DFT results

Y<sub>5</sub>Ge (C2/m) by PBEsol (remark: doubtful: the average over energy may be far from the value at the Fermi level itself, and can even change the other way) => density of states within about 0.2 eV of the Fermi level 1.343 states/eV per atom
MgCuGa (I4mm), lattice parameters set to MgPdGa values by SCAN+rVV10 => density of states within about 0.2 eV of the Fermi level 0.317 states/eV per atom, mean Fermi velocity 9.471 10⁵ m/s
Co<sub>2</sub>NiAl (P4/mmm), under uniaxial strain of -2% in the [110] direction by HSE06 => density of states within about 0.2 eV of the Fermi level 0.270 states/eV per atom, spin polarisation near the Fermi level 2.09 %, largest spin moment on one atom 1.978 μB, energy relative to the unstrained cell 5.720 meV/atom, uniaxial stress, positive in tension -8.148 GPa
Pt<sub>4</sub>Pb (I4/m) by LDA => density of states within about 0.2 eV of the Fermi level 0.774 states/eV per atom
Ga2AlNAs2 (Cm) by r2SCAN => density of states within about 0.2 eV of the Fermi level 0.017 states/eV per atom
NiInBi (P6<sub>3</sub>mc) by WC => density of states within about 0.2 eV of the Fermi level 0.576 states/eV per atom
Ge<sub>7</sub>C (Cm) by vdW-DF3-opt2 => density of states within about 0.2 eV of the Fermi level 0.146 states/eV per atom
InAlPSb (R3m), (0001) biaxial strain, ε<sub>∥</sub> = -3.6%, ε<sub>⊥</sub> = 0 by vdW-DF-C09 => density of states within about 0.2 eV of the Fermi level 0.128 states/eV per atom
Hf<sub>2</sub>Nb<sub>2</sub>CN<sub>3</sub> (Cmmm) by PBEsol => density of states within about 0.2 eV of the Fermi level 0.344 states/eV per atom, shear modulus (Hill average) 168.0 GPa, Young's modulus (Hill average) 421.7 GPa, Poisson's ratio (Hill average) 0.255, longitudinal speed of sound in a polycrystal 6.786 km/s, transverse speed of sound in a polycrystal 3.890 km/s
ZrNb<sub>4</sub> (C2/m), lattice parameters set to TiNb<sub>4</sub> values by HSE06 => density of states within about 0.2 eV of the Fermi level 1.123 states/eV per atom
TaWNb (Amm2) by PBEsol => density of states within about 0.2 eV of the Fermi level 0.938 states/eV per atom, shear modulus (Hill average) 58.60 GPa, Young's modulus (Hill average) 162.2 GPa, Drude plasma energy (mean over directions) 7.630 eV, resistivity times mean free path, ρλ (mean over directions) 5.812 10⁻¹⁶ Ω m², Poisson's ratio (Hill average) 0.384 [experimental value: TaWNb (bcc, Im-3m): Young's modulus 316.7 GPa (film, nanoindentation)]
Ca<sub>2</sub>PdN<sub>2</sub> (I4/mmm) by HSE06 => density of states within about 0.2 eV of the Fermi level 0.709 states/eV per atom
YTiNb<sub>2</sub>Ge<sub>2</sub> (P4mm), lattice parameters set to YScNb<sub>2</sub>Ge<sub>2</sub> values by HSE06 => density of states within about 0.2 eV of the Fermi level 0.637 states/eV per atom
ordered Ta<sub>0.5</sub>Nb<sub>0.5</sub> (Fd-3m) by LDA => density of states within about 0.2 eV of the Fermi level 1.336 states/eV per atom, mean Fermi velocity 5.671 10⁵ m/s
PtCoO2 (R-3m) by PBEsol+SOC => density of states within about 0.2 eV of the Fermi level 0.196 states/eV per atom
Mg<sub>2</sub>InN (R-3m) by HSE06 => density of states within about 0.2 eV of the Fermi level 0.169 states/eV per atom, mean Fermi velocity 6.368 10⁵ m/s, shear modulus (Hill average) 34.73 GPa, Young's modulus (Hill average) 88.48 GPa, elastic constant C11 178.7 GPa, elastic constant C12 43.74 GPa
BaRh<sub>2</sub>Cu<sub>3</sub> (P6/mmm), lattice parameters set to BaRh<sub>2</sub>Zn<sub>3</sub> values by r2SCAN => density of states within about 0.2 eV of the Fermi level 0.927 states/eV per atom
WC-type molybdenum mononitride (P-6m2), [11-20], [0001] shear strain component = +2.4% by LDA+SOC => density of states within about 0.2 eV of the Fermi level 0.555 states/eV per atom, mean Fermi velocity 6.063 10⁵ m/s
rock-salt indium monoselenide by rev-vdW-DF2 => density of states within about 0.2 eV of the Fermi level 0.515 states/eV per atom, mean Fermi velocity 8.203 10⁵ m/s
AuAg<sub>2</sub>Sn<sub>2</sub>Sb (R-3m) by PBEsol => density of states within about 0.2 eV of the Fermi level 0.490 states/eV per atom, elastic constant C11 94.46 GPa, elastic constant C12 65.63 GPa, elastic constant C13 36.13 GPa, elastic constant C33 168.7 GPa, elastic constant C44 -4.97 GPa
MoPt2-type VNi<sub>2</sub>, under uniaxial strain of +1% in the [001] direction by LDA (VWN) => density of states within about 0.2 eV of the Fermi level 0.866 states/eV per atom, mean Fermi velocity 3.436 10⁵ m/s
In2SbAlAs4 (R3m) by rev-vdW-DF2 => density of states within about 0.2 eV of the Fermi level 0.148 states/eV per atom
SrPtGa<sub>2</sub>Si (I4mm) by HSE06 => density of states within about 0.2 eV of the Fermi level 0.337 states/eV per atom
BaCdGa<sub>2</sub>Al (I-4m2) by HSE06 => density of states within about 0.2 eV of the Fermi level 0.256 states/eV per atom, shear modulus (Hill average) 39.95 GPa, Young's modulus (Hill average) 94.89 GPa, elastic constant C11 96.65 GPa, elastic constant C12 23.75 GPa, elastic constant C13 30.07 GPa
CrB-type vanadium monoboride, under uniaxial strain of -2.4% in the [010] direction by HISS => density of states within about 0.2 eV of the Fermi level 0.183 states/eV per atom, mean Fermi velocity 4.812 10⁵ m/s, energy relative to the unstrained cell 12.14 meV/atom, uniaxial stress, positive in tension -19.11 GPa
CaPt<sub>2</sub>GaGe (I4mm) by optB86b-vdW => density of states within about 0.2 eV of the Fermi level 0.542 states/eV per atom
HfPdGeSi (Pmn2<sub>1</sub>) by r2SCAN => density of states within about 0.2 eV of the Fermi level 0.356 states/eV per atom
Ni<sub>7</sub>Ge (Fm-3m) by r2SCAN+rVV10 => density of states within about 0.2 eV of the Fermi level 0.893 states/eV per atom, spin polarisation near the Fermi level -61.84 %, largest spin moment on one atom 0.850 μB
Al<sub>3</sub>BP<sub>3</sub>Sb (P3m1), at 4 gigapascals by r2SCAN => density of states within about 0.2 eV of the Fermi level 0.128 states/eV per atom
Pd<sub>7</sub>Al (Fm-3m) by AM05 => density of states within about 0.2 eV of the Fermi level 1.322 states/eV per atom
half-Heusler CuMgBi, at 3 gigapascals by HSE06 => density of states within about 0.2 eV of the Fermi level 0.133 states/eV per atom
PtAg (Pm-3m) by r2SCAN => density of states within about 0.2 eV of the Fermi level 1.110 states/eV per atom, mean Fermi velocity 3.378 10⁵ m/s